Calculated properties

Ag<sub>3</sub>CdIn<sub>4</sub> (P1, #1) was studied in r²SCAN+rVV10, where its spin polarisation of the current, negative for the minority spin equals 0.00 %, its root-mean-square Fermi velocity equals 9.61 10⁵ m/s, its lowest plasma frequency of any direction equals 5.08 eV, its resistivity times mean free path equals 15.4 10⁻¹⁶ Ω m², its resistivity times mean free path, along the best axis equals 13.1 10⁻¹⁶ Ω m² and its resistivity times mean free path, along the worst axis equals 19.4 10⁻¹⁶ Ω m².

Within r²SCAN, Ta<sub>2</sub>Tl<sub>2</sub>CS<sub>2</sub> (R-3m, #166) is found to have a spin polarisation of the current, negative for the minority spin of 0.00 %, a lowest plasma frequency of any direction of 2.38 eV, a highest plasma frequency of any direction of 6.57 eV, a resistivity times mean free path of 15.4 10⁻¹⁶ Ω m², a resistivity times mean free path, along the best axis of 11.3 10⁻¹⁶ Ω m² and a resistivity times mean free path, along the worst axis of 56.9 10⁻¹⁶ Ω m².